{"compound": "InVTe2O8", "space_group": "P2_1/c, monoclinic", "method": "r2SCAN+rVV10 shifted to the HSE06 gap", "nb(589 nm)": 2.12, "n(589 nm) at 43° from c": 2.15, "refractive index at 589 nm in a direction 21° from the a axis": 2.26}
{"compound": "PdC10N2H10Cl4", "space_group": "C2/m", "method": "r2SCAN+rVV10 shifted to the HSE06 gap", "refractive index at 589 nm in a direction 9° from the a axis": 1.68, "nb(589 nm)": 2.13, "refractive index at 589 nm nearly normal to the ab plane": 2.21}
{"compound": "BaCuTeO6", "space_group": "P312, trigonal", "method": "r2SCAN shifted to the HSE06 gap", "n(E ⊥ c) at 589 nm": 3.15, "refractive index n in the crystallographic c direction at λ = 589 nm": 2.44}
{"compound": "Ba2MgB2S6", "space_group": "R-3m, rhombohedral", "method": "r2SCAN shifted to the HSE06 gap", "n(E ⊥ c) at 589 nm": 2.44, "refractive index n in the crystallographic c direction at λ = 589 nm": 2.04}
{"compound": "potassium strontium uranium bromide (KSrUBr6)", "space_group": "P-31c, trigonal", "method": "r2SCAN+U shifted to the HSE06 gap", "n(E ⊥ c) at 589 nm": 1.76, "refractive index n in the crystallographic c direction at λ = 589 nm": 1.74}
{"compound": "rubidium manganese chloride (Rb3MnCl6)", "space_group": "P2_1/c, monoclinic", "method": "r2SCAN+U+rVV10 shifted to the HSE06 gap", "nb(589 nm)": 1.69, "n(589 nm) at 3° from c": 1.76, "n (λ = 589 nm, E nearly ⊥ bc)": 1.80}
{"compound": "V(PO4)Cl", "space_group": "C2/c, monoclinic", "method": "r2SCAN+U shifted to the HSE06 gap", "refractive index at 589 nm in a direction 25° from the a axis": 1.99, "nb(589 nm)": 2.23, "n(589 nm) at 47° from c": 2.29}
{"compound": "C23H14N2", "space_group": "P2_1, monoclinic", "method": "r2SCAN+rVV10 shifted to the HSE06 gap", "nb(589 nm)": 1.76, "refractive index at 589 nm in a direction 5° from the a axis": 2.18, "refractive index at 589 nm nearly normal to the ab plane": 2.98}
{"compound": "CuGa2(SeO3)4", "space_group": "P21/c", "method": "r2SCAN+rVV10 shifted to the HSE06 gap", "nb(589 nm)": 1.83, "n(589 nm) at 3° from c": 1.85, "n (λ = 589 nm, E nearly ⊥ bc)": 1.86}
{"compound": "CsBi(SO4)2", "space_group": "R-3", "method": "r2SCAN shifted to the HSE06 gap + spin-orbit coupling", "n(E ⊥ c) at 589 nm": 1.75, "refractive index n in the crystallographic c direction at λ = 589 nm": 1.77}
{"compound": "BaSb2Te4", "space_group": "Fdd2", "method": "r2SCAN+rVV10 shifted to the HSE06 gap", "real part of the refractive index for E ∥ a at 589 nm": 5.09, "nb(589 nm)": 4.32, "refractive index n in the crystallographic c direction at λ = 589 nm": 4.58}
{"compound": "GaTaBr6", "space_group": "C2/m", "method": "r2SCAN+rVV10 shifted to the HSE06 gap", "refractive index at 589 nm in a direction 54° from the a axis": 0.96, "nb(589 nm)": 2.38, "n(589 nm) at 36° from c": 2.63}
{"compound": "sodium promethium sulfide (NaPmS2)", "space_group": "R-3m, rhombohedral", "method": "r2SCAN shifted to the HSE06 gap", "n(E ⊥ c) at 589 nm": 2.40, "refractive index n in the crystallographic c direction at λ = 589 nm": 2.25}
{"compound": "yttrium titanium oxysulfide (Y2Ti2O5S2)", "space_group": "I4/mmm, tetragonal", "method": "r2SCAN shifted to the HSE06 gap", "n(E ⊥ c) at 589 nm": 2.48, "refractive index n in the crystallographic c direction at λ = 589 nm": 2.54}
{"compound": "AsPSe4", "space_group": "C2/c", "method": "r2SCAN+rVV10 shifted to the HSE06 gap", "nb(589 nm)": 3.00, "n(589 nm) at 8° from c": 3.55, "n (λ = 589 nm, E nearly ⊥ bc)": 4.56}
{"compound": "dysprosium thulium silver telluride (DyTmAg2Te4)", "space_group": "Cmm2, orthorhombic", "method": "r2SCAN+rVV10 shifted to the HSE06 gap", "real part of the refractive index for E ∥ a at 589 nm": 3.77, "nb(589 nm)": 3.77, "refractive index n in the crystallographic c direction at λ = 589 nm": 3.70}
{"compound": "double perovskite Mn2FeReO6", "method": "r2SCAN+U shifted to the HSE06 gap", "refractive index at 589 nm in a direction 14° from the a axis": 1.23, "nb(589 nm)": 1.60, "n(589 nm) at 20° from c": 2.98}
{"compound": "Mg2PuOsO8", "space_group": "Cmmm", "method": "r2SCAN shifted to the HSE06 gap", "real part of the refractive index for E ∥ a at 589 nm": 2.94, "nb(589 nm)": 2.38, "refractive index n in the crystallographic c direction at λ = 589 nm": 3.28}
{"compound": "Ac2ONI", "space_group": "I-4m2, tetragonal", "method": "r2SCAN+rVV10 shifted to the HSE06 gap", "n(E ⊥ c) at 589 nm": 2.42, "refractive index n in the crystallographic c direction at λ = 589 nm": 2.32}
{"compound": "thallium yttrium actinium sulfide (Tl2YAcS4)", "space_group": "P2/m, monoclinic", "method": "r2SCAN+rVV10 shifted to the HSE06 gap", "nb(589 nm)": 2.67, "real part of the refractive index for E ∥ a at 589 nm": 2.67, "index of refraction at 589 nm for light polarized perpendicular to the ab-plane": 2.73}
{"compound": "C24H20N4", "space_group": "I-42m, tetragonal", "method": "r2SCAN+rVV10 shifted to the HSE06 gap", "n(E ⊥ c) at 589 nm": 1.74, "refractive index n in the crystallographic c direction at λ = 589 nm": 2.14}
{"compound": "BaZnOTe", "space_group": "P6_3mc, hexagonal", "method": "r2SCAN+rVV10 shifted to the HSE06 gap", "n(E ⊥ c) at 589 nm": 2.58, "refractive index n in the crystallographic c direction at λ = 589 nm": 2.28}
{"compound": "TlZnP3O9", "space_group": "Pbcm, orthorhombic", "method": "r2SCAN shifted to the HSE06 gap", "real part of the refractive index for E ∥ a at 589 nm": 1.70, "nb(589 nm)": 1.69, "refractive index n in the crystallographic c direction at λ = 589 nm": 1.69}
{"compound": "β-Gd2B4O9", "method": "r2SCAN shifted to the HSE06 gap", "n(589 nm) at 49° from the b axis": 1.76, "refractive index at 589 nm in a direction 21° from the a axis": 1.79, "n(589 nm) at 24° from c": 1.79}
{"compound": "SrAg2SiSe2S2", "space_group": "C2, monoclinic", "method": "r2SCAN shifted to the HSE06 gap", "refractive index n at 589 nm for polarisation normal to (100)": 2.51, "nb(589 nm)": 2.69, "refractive index n in the crystallographic c direction at λ = 589 nm": 2.73}
{"compound": "C11H14ClNO", "space_group": "P-1, triclinic", "method": "r2SCAN+rVV10 shifted to the HSE06 gap", "n(589 nm) at 19° from the b axis": 1.56, "refractive index at 589 nm in a direction 25° from the a axis": 1.81, "n(589 nm) at 18° from c": 1.92}
{"compound": "MgNiGe2O6", "space_group": "C2/c, monoclinic", "method": "r2SCAN+U shifted to the HSE06 gap", "n(589 nm) at 8° from c": 1.78, "nb(589 nm)": 1.81, "n (λ = 589 nm, E nearly ⊥ bc)": 1.82}
{"compound": "ErPaN2Se", "space_group": "I4mm, tetragonal", "method": "r2SCAN shifted to the HSE06 gap", "n(E ⊥ c) at 589 nm": 3.30, "refractive index n in the crystallographic c direction at λ = 589 nm": 2.92}
{"compound": "lanthanum scandium sulfide (La3ScS6)", "space_group": "P2_1/m, monoclinic", "method": "r2SCAN+rVV10 shifted to the HSE06 gap", "n(589 nm) at 42° from c": 2.74, "refractive index at 589 nm in a direction 25° from the a axis": 2.76, "nb(589 nm)": 2.76}
{"compound": "monoclinic cadmium metasilicate", "experimental value": "CdSiO3 (orthorhombic): refractive index 1.739 (at 589 nm, single value)", "method": "r2SCAN shifted to the HSE06 gap", "refractive index at 589 nm in a direction 38° from the a axis": 1.73, "n(589 nm) at 42° from c": 1.74, "nb(589 nm)": 1.76}
{"compound": "Cs2HgCl2F2", "space_group": "I4/mmm, tetragonal", "method": "r2SCAN+rVV10 shifted to the HSE06 gap", "n(E ⊥ c) at 589 nm": 1.69, "refractive index n in the crystallographic c direction at λ = 589 nm": 1.81}
{"compound": "sodium palladium chromium oxide (Na2PdCr2O8)", "space_group": "P-1, triclinic", "method": "r2SCAN shifted to the HSE06 gap", "n(589 nm) at 14° from c": 2.08, "n(589 nm) at 42° from the b axis": 2.32, "refractive index at 589 nm in a direction 7° from the a axis": 2.55}